Calculated properties

* In$_{2}$SeS (P3m1, No. 156): r2SCAN+rVV10 nearest neighbours (In–S) 2.40 Å, nearest neighbours (In–Se) 2.63 Å